First-principles data

HISS+SOC run on LiSiGeAs3 (Cc, No. 9) finished: energy of mixing from LiGe2As3 and LiSi2As3 in the Imm2 structure = -1.403 meV/atom